Relaxed structures from a DFT study of HCHO adsorbed on Al/Cu-terminated η2-CuAl(001) (axes b < c < a)

They can include metastable forms and reference structures, such as a clean host or a free molecule. Learned potentials proposed many of the starting structures, and made any amorphous part.

A slab (Al60CCu55H2O), relaxed in rev-vdW-DF2 with the first 80 atoms held:
119
Lattice="11.861 0 0 -5.7262 10.3872 0 0 0 27.5" pbc="T T F"
Al 3.222 1.439 6
Cu 5.719 1.651 6.026
Al -0.295 3.516 6
Cu 2.202 3.728 6.026
Al 8.048 5.594 6
Cu -1.315 5.806 6.026
Al 4.531 7.671 6
Cu 7.028 7.883 6.026
Al 1.013 9.749 6
Cu 3.511 9.961 6.026
Al 8.217 1.863 6.053
Al 4.699 3.94 6.053
Al 1.182 6.018 6.053
Al -2.335 8.095 6.053
Al 6.008 10.173 6.053
Cu 1.074 1.818 7.314
Cu 9.417 3.895 7.314
Cu 5.9 5.973 7.314
Cu 2.382 8.05 7.314
Cu -1.135 10.128 7.314
Cu 10.333 1.429 7.399
Cu 6.815 3.507 7.399
Cu 3.298 5.584 7.399
Cu -0.219 7.662 7.399
Cu -3.737 9.739 7.399
Al 5.745 1.694 8.638
Al 2.228 3.772 8.638
Al -1.29 5.849 8.638
Al 7.054 7.926 8.638
Al 3.536 10.004 8.638
Al 2.954 0.985 8.86
Al -0.563 3.063 8.86
Al 7.78 5.14 8.86
Al 4.263 7.217 8.86
Al 0.745 9.295 8.86
Al 0.163 0.276 9.083
Al 8.507 2.353 9.083
Al 4.989 4.431 9.083
Al 1.472 6.508 9.083
Al -2.046 8.586 9.083
Cu 7.436 0.541 10.321
Cu 3.919 2.618 10.321
Cu 0.401 4.696 10.321
Cu -3.116 6.773 10.321
Cu 5.227 8.851 10.321
Cu 4.834 0.152 10.406
Cu 1.317 2.229 10.406
Cu -2.201 4.307 10.406
Cu 6.143 6.384 10.406
Cu 2.625 8.462 10.406
Al 9.552 0.107 11.668
Cu 0.189 0.319 11.694
Al 2.686 0.531 11.72
Al 6.035 2.185 11.668
Cu 8.532 2.397 11.694
Al -0.832 2.608 11.72
Al 2.517 4.262 11.668
Cu 5.015 4.474 11.694
Al 7.512 4.686 11.72
Al -1 6.34 11.668
Cu 1.497 6.551 11.694
Al 3.995 6.763 11.72
Al -4.518 8.417 11.668
Cu -2.02 8.629 11.694
Al 0.477 8.841 11.72
Cu 7.404 0.486 12.982
Cu 3.886 2.564 12.982
Cu 0.369 4.641 12.982
Cu -3.148 6.718 12.982
Cu 5.195 8.796 12.982
Cu 4.802 0.097 13.067
Cu 1.284 2.175 13.067
Cu -2.233 4.252 13.067
Cu 6.111 6.33 13.067
Cu 2.593 8.407 13.067
Al 0.214 0.362 14.305
Al 8.557 2.44 14.305
Al 5.04 4.517 14.305
Al 1.523 6.595 14.305
Al -1.995 8.672 14.305
Al 5.773 1.778 14.522
Al 2.266 3.844 14.531
Al -1.254 5.916 14.53
Al 7.091 7.998 14.529
Al 3.566 10.001 14.607
Al -0.535 3.115 14.73
Al 4.325 7.238 14.75
Al 0.734 9.332 14.714
Al 2.98 1.036 14.756
Al 7.807 5.183 14.753
Cu 7.672 0.925 16.015
Cu 10.232 1.328 15.993
Cu 6.773 3.346 16.083
Cu 3.212 5.455 16.076
Cu -0.304 7.513 16.07
Cu -3.819 9.6 16.07
Cu 4.183 3.055 16.178
Cu 0.658 5.147 16.187
Cu -2.865 7.191 16.177
Cu 5.463 9.31 16.196
Al 0.554 0.983 17.113
Al 5.413 5.142 17.109
Al 1.928 7.297 17.115
Al -1.618 9.301 17.112
Cu -0.485 3.198 17.212
Cu 0.834 9.464 17.192
Cu 3.054 1.142 17.256
Al 5.575 1.327 17.315
Al 1.99 3.382 17.293
Cu 7.868 5.243 17.262
Al -1.571 5.37 17.264
Cu 4.35 7.414 17.252
Al 6.819 7.539 17.303
Al 8.827 2.844 17.54
Al 3.351 9.819 17.63
O 8.615 1.935 19.023
C 9.153 0.651 19.287
H 10.215 0.727 19.604
H 8.591 0.192 20.12

A slab (Al60CCu55H2O), relaxed in rev-vdW-DF2 with the first 80 atoms held:
119
Lattice="11.861 0 0 -5.7262 10.3872 0 0 0 27.5" pbc="T T F"
Al 3.222 1.439 6
Cu 5.719 1.651 6.026
Al -0.295 3.516 6
Cu 2.202 3.728 6.026
Al 8.048 5.594 6
Cu -1.315 5.806 6.026
Al 4.531 7.671 6
Cu 7.028 7.883 6.026
Al 1.013 9.749 6
Cu 3.511 9.961 6.026
Al 8.217 1.863 6.053
Al 4.699 3.94 6.053
Al 1.182 6.018 6.053
Al -2.335 8.095 6.053
Al 6.008 10.173 6.053
Cu 1.074 1.818 7.314
Cu 9.417 3.895 7.314
Cu 5.9 5.973 7.314
Cu 2.382 8.05 7.314
Cu -1.135 10.128 7.314
Cu 10.333 1.429 7.399
Cu 6.815 3.507 7.399
Cu 3.298 5.584 7.399
Cu -0.219 7.662 7.399
Cu -3.737 9.739 7.399
Al 5.745 1.694 8.638
Al 2.228 3.772 8.638
Al -1.29 5.849 8.638
Al 7.054 7.926 8.638
Al 3.536 10.004 8.638
Al 2.954 0.985 8.86
Al -0.563 3.063 8.86
Al 7.78 5.14 8.86
Al 4.263 7.217 8.86
Al 0.745 9.295 8.86
Al 0.163 0.276 9.083
Al 8.507 2.353 9.083
Al 4.989 4.431 9.083
Al 1.472 6.508 9.083
Al -2.046 8.586 9.083
Cu 7.436 0.541 10.321
Cu 3.919 2.618 10.321
Cu 0.401 4.696 10.321
Cu -3.116 6.773 10.321
Cu 5.227 8.851 10.321
Cu 4.834 0.152 10.406
Cu 1.317 2.229 10.406
Cu -2.201 4.307 10.406
Cu 6.143 6.384 10.406
Cu 2.625 8.462 10.406
Al 9.552 0.107 11.668
Cu 0.189 0.319 11.694
Al 2.686 0.531 11.72
Al 6.035 2.185 11.668
Cu 8.532 2.397 11.694
Al -0.832 2.608 11.72
Al 2.517 4.262 11.668
Cu 5.015 4.474 11.694
Al 7.512 4.686 11.72
Al -1 6.34 11.668
Cu 1.497 6.551 11.694
Al 3.995 6.763 11.72
Al -4.518 8.417 11.668
Cu -2.02 8.629 11.694
Al 0.477 8.841 11.72
Cu 7.404 0.486 12.982
Cu 3.886 2.564 12.982
Cu 0.369 4.641 12.982
Cu -3.148 6.718 12.982
Cu 5.195 8.796 12.982
Cu 4.802 0.097 13.067
Cu 1.284 2.175 13.067
Cu -2.233 4.252 13.067
Cu 6.111 6.33 13.067
Cu 2.593 8.407 13.067
Al 0.214 0.362 14.305
Al 8.557 2.44 14.305
Al 5.04 4.517 14.305
Al 1.523 6.595 14.305
Al -1.995 8.672 14.305
Al 5.781 1.78 14.535
Al 7.111 7.996 14.537
Al 3.571 10.064 14.529
Al 2.287 3.749 14.594
Al -1.349 5.917 14.577
Al -0.569 3.044 14.657
Al 4.303 7.281 14.729
Al 3.018 1.037 14.795
Al 7.759 5.209 14.765
Al 0.774 9.348 14.751
Cu 0.565 5.044 15.821
Cu 3.233 5.477 15.97
Cu -0.258 7.503 16.036
Cu 10.246 1.269 16.058
Cu 6.748 3.362 16.095
Cu -3.812 9.614 16.092
Cu 7.693 0.961 16.194
Cu 5.486 9.274 16.166
Cu 4.129 3.138 16.329
Cu -2.798 7.219 16.273
Al 0.593 1.016 17.121
Al 9.003 3.113 17.105
Cu -0.414 3.188 17.114
Al 5.438 5.157 17.117
Al -1.61 9.312 17.118
Cu 4.341 7.345 17.231
Cu 3.009 1.232 17.306
Al 5.509 1.303 17.297
Cu 7.962 5.299 17.274
Al 6.838 7.53 17.305
Cu 0.842 9.376 17.268
Al 3.273 9.531 17.269
Al 1.821 6.966 17.39
Al 1.904 3.945 17.609
Al -1.296 5.537 17.586
O 1.431 5.605 18.64
C 0.039 5.717 19.159
H -0.017 6.687 19.682
H -0.095 4.92 19.907
